[LAK on r2SCAN geometries] amorphous InGaZnO4 (a-InGaZnO4), O atom (bonded to 2 Ga and 1 Zn; 2.87 Å from the defect) at an O vacancy (charge 0; the missing O was bonded to 3 In and 1 Ga; nearest metals Ga at 1.4 Å, In at 1.9 Å, In at 2.2 Å, In at 2.6 Å and Ga at 3.4 Å) (remark: such values missed their lab check; a learned potential made the glass): quadrupole coupling C_Q of ¹⁷O = 5.33 MHz